formula  system  theory  remark  result
gaseous Me-amd  name: the neutral radical of the N,N'-dimethylacetamidinato ligand  binary-encounter-Bethe (BEB) theory on Hartree-Fock orbitals with an ωB97M-V threshold  not checked against measurements  total ionization cross section at an incident electron energy of 10 eV 0.134 Å²; total ionization cross section at an incident electron energy of 12 eV 0.526 Å²; total ionization cross section at an incident electron energy of 15 eV 1.49 Å²
HCOOH* → HCO* + OH* on molybdenum(110) with a preadsorbed acac layer of 2.3 acac per nm²  1.75 nm² cell, acac: acetylacetonate  RPBE//rev-vdW-DF2  the layer has a lower arrangement that the search missed; the reactant is unbound in this method, so this means little  activation energy from the adsorbed reactant 0.70 eV
CH₃CH₂OH(ads) → CH₂CH₂OH(ads) + H(ads) on Rh(111) at a CH₂CHCH₂ precoverage of 3.0 nm⁻²  1.01 nm² cell  RPBE//rev-vdW-DF2  it binds differently on the clean surface  ΔETS relative to the clean surface (gas-phase reference for both) 0.83 eV
tetragonal (P42/nmc) ZrO2 with Mg on 6.25% of the cation sites and Nb on 12.5% of the cation sites  stress-free, one quasi-random Zr26Nb4Mg2O64 cell  r2SCAN+rVV10  -  O effective coordination number 3.1; d_mean(O), bond length 2.117 angstrom
gaseous Rh(hfac)(cod)  name: (1,5-cyclooctadiene)(hexafluoroacetylacetonato)rhodium  G0W0@ωB97X-D3(BJ)//ωB97X-D3(BJ)  not checked against measurements  binding energy of occupied level 43 counted down from the HOMO, degenerate levels counted once 25.3 eV; binding energy of occupied level 44 counted down from the HOMO, degenerate levels counted once 26.3 eV; binding energy of occupied level 45 counted down from the HOMO, degenerate levels counted once 32.4 eV; binding energy of occupied level 46 counted down from the HOMO, degenerate levels counted once 38.1 eV; binding energy of occupied level 47 counted down from the HOMO, degenerate levels counted once 40.8 eV
amorphous GeO₂ network  reaction Ge-O + NH3 → Ge-NH2 + H-O of one molecule with one Ge-O bond, at one 1.76 Å bond picked as typical, with the attacked Ge bonded to O at 1.76, O at 1.76, O at 1.76 and O at 1.77 Å, and the leaving O to 2 Ge at an angle of 126° to the bond  PBE0-D3(BJ) on r2SCAN+rVV10 geometries  not checked against measurements; a learned potential made the glass; other bonds change too; includes a lasting rearrangement of the glass  relative energy ΔE of the reactant complex (free gas + empty glass = 0) -1.02 eV
monoclinic zirconium dioxide  lanthanum–tantalum complex (LaZr–TaZr), charge -1, spin 1/2, about C1 symmetry, nucleus: Zr with 7 O at 2.02 to 2.29 Å, 3.96 Å from the atom with the most spin  PBEsol on HSE06 geometries  not checked against measurements  ⁹¹Zr quadrupole coupling constant CQ -30.6 MHz
reaction of SiClI(CH₃)₂ with HI to form SiClI₂CH₃ and CH₄ in the gas phase  -  ωB97X-D3(BJ)  -  activation entropy ΔS‡ at 298 K and 1 bar for the singlet pathway from isolated reactants -151.9 J/(mol K); ΔZPE‡ (singlet, relative to separated reactants) 7.1 kJ mol⁻¹
Si₃H₈ coadsorbed with a pre-existing CH₃ adlayer (10.3 per nm²) on Si-terminated C54-TiSi₂(111)  1.36 nm² cell  rev-vdW-DF2  this method missed its lab check on clean surfaces; the surface itself rearranges; it may split as it lands; the layer has a lower arrangement that the search missed; may include a further rebuilding of the surface  adsorption energy (negative values indicate binding) -0.46 eV
amorphous indium zinc oxide with an atomic In:Zn ratio of 1:2  Zn atom (bonded to 4 O; 2.36 Å from the defect) at interstitial H (charge -1; as H on metal; nearest metals Zn at 1.6 Å, In at 2.2 Å, Zn at 2.4 Å, Zn at 3.1 Å and In at 3.3 Å)  HSE06 on r2SCAN geometries  such values missed their lab check; a learned potential made the glass; usually not the lowest form at this charge  ⁶⁷Zn quadrupolar coupling constant C_Q 18.7 MHz
HCOOH(ads) → COOH(ads) + H(ads) on Ru(101̄5) at a C₂H₅ precoverage of 5.9 nm⁻²  1.35 nm² cell  harmonic transition-state theory on optB88-vdW//rev-vdW-DF2  the same calculation in rev-vdW-DF2 missed its lab check on clean surfaces' barriers; the layer has a lower arrangement that the search missed; the search may have missed a lower arrangement of the layer; any barrier to entering the layer is left out  base-10 logarithm of the reaction probability per incident gas molecule at 300 °C, if not blocked by the layer -6.7
amorphous 3:1:1 indium-gallium-zinc oxide  metal atom (of those within 4 Å) whose 1s level changes most at interstitial H (charge +1)  LAK ΔSCF on r2SCAN geometries  not checked against measurements; a learned potential made the glass; some sites aren't minima in HSE06; some sites include a lasting rearrangement of the glass  In 3d ΔBE spread (1σ over the 22 selected sites that are In) 0.26 eV
HF/SnO₂(110) (rutile, 4.7 molecules nm⁻² adsorbed on the clean surface)  1.29 nm² cell  r2SCAN+rVV10  sensitive to the slab's thickness  q_F from Bader charge analysis, averaged over added F with 1 Sn in the first coordination shell -0.74 e; average F–Sn bond length of added F bonded to 1 Sn 1.965 angstrom
a single Pd adatom at a close-packed step of Pt(100)  -  DFT (PBEsol)  the same calculation in r2SCAN+rVV10 missed its lab check on barriers  energy barrier for adatom hops across the upper terrace 0.914 eV; migration barrier along the step bottom, by hopping 0.587 eV; downhill hopping barrier across the step, from the upper edge 1.101 eV; additional step-edge barrier for hopping down, taken as descent saddle energy minus terrace saddle energy 0.158 eV; exchange barrier for interlayer transport down the step, measured from the upper-edge site 1.288 eV; ΔEES for the exchange mechanism, ETS(descent) − ETS(terrace) 0.345 eV
alpha-quartz silicon dioxide  aluminum–sulfur complex (AlSi–SO), in its lowest form at each charge  DD-r2SCAN  not checked against measurements  ΔV_rel (q = +1, EF = EV) 0.4 Å3; Ω_rel for q = +1 with EF at the conduction-band minimum 21.0 Å3; sensitivity of the defect formation energy to biaxial tensile strain in the (001) plane, charge state +1, electron chemical potential at the VBM 41 meV/%; minimum ∂E_form/∂ε over orientations, uniaxial tension along [100] with lateral relaxation, charge state +1, Fermi level at Ev -75 meV/%; formation energy change per unit tensile strain under [100] uniaxial stress, highest value over orientations, q = +1, EF at the valence band maximum 73 meV/%
reaction of Al(CH₃)Cl₂ with HCl to form AlCl₃ and CH₄ in the gas phase  -  ωB97X-D3(BJ)  -  internuclear separation of the reacting Al–C bond in the first reactant 1.93 angstrom; Al-C Mayer BO (reacting bond, reactant 1) 1.13; Hirshfeld partial charge on the Al atom of the first reactant 0.56 e; R_H–Cl (reacting bond in reactant 2) 1.28 angstrom; MBO of the reacting H–Cl bond in reactant 2 0.99